formula & symmetry & theory & magnetic moment [μB per atom] \\
\hline
CuMgZn$_{8}$S$_{9}$I & Pmc2$_{1}$ & r²SCAN+rVV10 & 0.0 \\
millerite (NiS) & R3m & r²SCAN & 0.0 \\
TiRu$_{4}$AlSi$_{2}$ & P4/mmm & r²SCAN & 0.0 \\
Hg$_{4}$Cd$_{30}$Te & P3 & r²SCAN & 0.0 \\
MnFeSb & P4/nmm & r²SCAN & 0.0 \\
Rh$_{4}$GeSbAs$_{2}$ & Pm & r²SCAN+rVV10 & 0.0 \\
Mg$_{7}$Cd$_{8}$SnSi$_{16}$P$_{32}$ & P2 & HSEsol & 0.0 \\
Zr4N5Te & P-3m1 & PBEsol & 0.0 \\